{"formula": "orthorhombic Sc2CuSb", "sg": "Amm2, #38", "xc": "r2SCAN", "mean interband ε2 from 800 to 2500 nm": 18}
{"formula": "tetragonal Ti2CrGe2", "sg": "P4/mbm, #127", "xc": "r2SCAN", "mean interband ε2 from 800 to 2500 nm": 27}
{"formula": "La3Rh2Al9", "sg": "Immm", "xc": "r2SCAN", "mean interband ε2 from 800 to 2500 nm": 37}
{"formula": "tetragonal PdAuZn", "sg": "I4mm, #107", "xc": "r2SCAN", "mean interband ε2 from 800 to 2500 nm": 37}
{"formula": "trigonal LaScNi2Ge2", "sg": "P-3m1, #164", "xc": "r2SCAN", "mean interband ε2 from 800 to 2500 nm": 19}
{"formula": "LaScPt2", "sg": "Amm2", "xc": "r2SCAN", "mean interband ε2 from 800 to 2500 nm": 28}
{"formula": "BaMgInSn2", "sg": "I-4m2", "xc": "r2SCAN", "mean interband ε2 from 800 to 2500 nm": 19}
{"formula": "orthorhombic Ba3Sb2F", "sg": "Cmcm, #63", "xc": "r2SCAN+rVV10", "mean interband ε2 from 800 to 2500 nm": 3.8}